Simulation summary

[r2SCAN meta-GGA] O vacancy near the interface of SiO2 on the polar faces of Al0.25Ga0.75N, 5.9 Å into the amorphous SiO2 from interface 1, the metal face, (0001), of Al0.25Ga0.75N against SiO2, total charge +1, reaction: among the atoms of Si-H-Si, a step that breaks O-Si and Si-H and forms Ga-O and O-H (remark: one path at one site in one model; may include a change elsewhere in the stack; not checked against measurements): reaction energy (negative = exothermic) = 3.21 eV